Calculated properties

r2SCAN+rVV10 run on otherwise Cl-passivated Si(001)-(2×1) surface, gain peak (mostly the Si-H stretch of SiH bonded to three Si) in the infrared difference spectrum (after less before, reacting groups only, field normal to the surface, 20 cm-1 line width) of the step H2Se(g) → SeH* + H* (at the two atoms of one dimer (bare Si and bare Si)), A_cell = 2.4 nm² (remark: not checked against measurements; this method's intensities are noisy on Si and Ge, and weak ones by twofold or more; the product may have lower forms) finished: infrared intensity gained (per cell, as that of one line of the same height) = 3.5 km/mol
r2SCAN+rVV10 run on amorphous SiO2 surface carrying 4.1 × 10¹⁴ OH/cm², gain peak (mostly the antisymmetric deformation of CH3 bonded to C) in the infrared difference spectrum (after less before, reacting groups only, field normal to the surface, 20 cm-1 line width) of the step O-H* + Si(nPr)(OMe)3 → O-Si(nPr)(OMe)2* + MeOH, A_cell = 1.5 nm² (remark: not checked against measurements; one small patch, and a learned potential made the glass; the product may have lower forms) finished: infrared intensity gained (per cell, as that of one line of the same height) = 9.6 km/mol
r2SCAN+rVV10 run on (0001) surface of β-Si3N4 bearing 6.0 NH2 and 6.0 NH per square nanometer, gain peak (mostly the symmetric N-H stretch of weakly hydrogen-bonded NH2 bonded to Si) in the infrared difference spectrum (after less before, reacting groups only, field normal to the surface, 20 cm-1 line width) of the step N-H* + SiMe3(NMe2) → N-SiMe2(NMe2)* + CH4, A_cell = 1.5 nm² (remark: not checked against measurements; the product may have lower forms) finished: infrared intensity gained (per cell, as that of one line of the same height) = 32 km/mol